Computed values

Calculations on the In0.125Al0.875As0.1875P0.4375Sb0.375/InxAl1−xAs (x = 0.4375) interface, strained to InP (001) with HSE06 + SOC yield a conduction-band edge of the second layer above that of the first layer of -0.083 eV, a valence-band edge of the first layer above that of the second layer of 0.173 eV, a theoretical bandgap of the first layer of 1.438 eV and a theoretical bandgap of the second layer of 1.528 eV.
Calculations on the InxAl1−xP (x = 0.375)/CdxMg1−xS (x = 0.5625) interface, strained to Al0.9375Ga0.0625As (110) with HSE06 + SOC (remark: this method failed a lab check: barrier for electrons) yield a conduction-band edge of the second layer above that of the first layer of -0.360 eV.